Calculated properties

| Compound | Case | Theory | Remark | Isotropic ⁴⁷Ti hyperfine coupling a [MHz] | Axial ⁴⁷Ti hyperfine coupling b (A∥ = a + 2b) [MHz] |
|---|---|---|---|---|---|
| rutile (titanium(IV) oxide) | substitutional vanadium on the Ti site, charge -1, spin 1, about D2h symmetry, nucleus: Ti with 6 O at 1.89 to 2.00 Å, 2.92 Å from the atom with the most spin, mean of 2 alike | DD-PBE0 on HSE06 geometries | hardly checked against measurements for such a metal | -1.10 | -0.04 |
| zircon-type hafnium(IV) silicate | Ti–vacancy defect pair (Ti(Hf)–V(Si)), charge -3, spin 1/2, about Cs symmetry, nucleus: Ti with 6 O at 1.75 to 2.39 Å, part of the defect, 3.73 Å from the atom with the most spin | r²SCAN on HSE06 geometries | transition-metal guests' couplings missed their lab check; in a test radical the isotropic part was over 25% off the all-electron value | -0.05 | -0.12 |